rhombohedral PbZrO3 in R3c, rhombohedral was studied in HSE06+BSE, where its optical reflectance for 589 nm light equals 19.04 % and its refractive index n (λ = 589 nm) equals 2.548. Measurements on PbZrO3 (Pbam) find a refractive index of 2.2 (at 589 nm, greatest principal value). Within TASK, monoclinic zirconium platinum silicide Zr3Pt2Si4 in C2/m, monoclinic ((010) in-plane biaxial strain of +1.5%, no out-of-plane cell relaxation) is found to have an optical reflectance for 589 nm light of 52.57 %, a refractive index n (λ = 589 nm) of 3.449, a k at 589 nm of 3.048, a refractive index n (λ = 193 nm) of 1.987 and a k at 193 nm of 2.165.